orthorhombic Pt2PrSi (Pnma) by r²SCAN -> enthalpy of formation -1.14 eV/atom
monoclinic Sn15Zn8SiO40 (Cm) by r2SCANh -> enthalpy of formation -1.76 eV/atom
orthorhombic SmCsGeSe4 (P2_12_12_1) by HSEsol -> enthalpy of formation -1.34 eV/atom
monoclinic VCr2Li3O6 (C2/m) by r²SCAN -> enthalpy of formation -2.47 eV/atom
triclinic Ti2Mn3Li4O10 (P-1) by r2SCAN+U -> enthalpy of formation -2.49 eV/atom
tetragonal Au2NdGe2 (I4/mmm) by r²SCAN -> enthalpy of formation -0.58 eV/atom
orthorhombic MgSeO3 (Pnma) by r²SCAN -> enthalpy of formation -1.76 eV/atom; vs lab value: MgSeO3 (amorphous): formation enthalpy -892.22 kJ/mol (298 K)
Hf4Ni3Rh (Pmm2) by r²SCAN -> enthalpy of formation -0.60 eV/atom
Mg8V5O16 (P-1) by r2SCAN+U -> enthalpy of formation -2.77 eV/atom
monoclinic Er2C2Se (C2/c) by r²SCAN -> enthalpy of formation -1.11 eV/atom
2H-TaSe2 by vdW-DF3-opt2 -> enthalpy of formation -0.81 eV/atom
HfNi5 (F-43m) by r²SCAN -> enthalpy of formation -0.32 eV/atom
rhombohedral In4CdAs4Se (R3m) by HSE -> enthalpy of formation -0.42 eV/atom
orthorhombic Sn2Bi2S5 (Pnma) by r2SCAN+rVV10 -> enthalpy of formation -0.45 eV/atom
In23Se28 (Cm) by r2SCAN+rVV10 -> enthalpy of formation -0.64 eV/atom
Ta2Be3 (Cmcm) by r²SCAN -> enthalpy of formation -0.21 eV/atom
rhombohedral Bi2AsS (R-3m) by r2SCAN+rVV10 -> enthalpy of formation -0.08 eV/atom
monoclinic SnZrF6 (P2/c) by r²SCAN -> enthalpy of formation -3.43 eV/atom
tetragonal CuZrMg2 (P4/nmm) by r²SCAN -> enthalpy of formation -0.08 eV/atom
Zr6AlTe2 (P-62m) by GGA-PBEsol -> enthalpy of formation -0.60 eV/atom
cubic Zn4Ni4Sr3 (I-43m) by r²SCAN -> enthalpy of formation -0.20 eV/atom
orthorhombic IrTaSi (Pnma) by r²SCAN -> enthalpy of formation -0.88 eV/atom
Co2AlSi2 (P-3m1) by GGA-PBEsol -> enthalpy of formation -0.62 eV/atom
CaB2C2 (I4/mcm) by r2SCAN+rVV10 -> enthalpy of formation -0.44 eV/atom
ZrNiGe2 (Pbam) by r²SCAN -> enthalpy of formation -0.58 eV/atom
triclinic Ti3O16C5 (P1) by r2SCANh -> enthalpy of formation -2.06 eV/atom
tetragonal RuSn8Hf7F48 (I4/mmm) by r2SCAN0 -> enthalpy of formation -3.30 eV/atom
tetragonal Ti15CrPb16O48 (I4/mmm) by r2SCANh -> enthalpy of formation -2.47 eV/atom
hexagonal PdMg3 (P6_3cm) by r²SCAN -> enthalpy of formation -0.42 eV/atom
triclinic W2CuLaO8 (P-1) by HSE -> enthalpy of formation -2.31 eV/atom
NiTe (P42/m) by r2SCAN+rVV10 -> enthalpy of formation 0.00 eV/atom; vs lab value: NiTe (NiAs type, P63/mmc): formation enthalpy -8.52 kcal/mol (298 K)
hexagonal PdMg5 (P-62m) by r²SCAN -> enthalpy of formation -0.23 eV/atom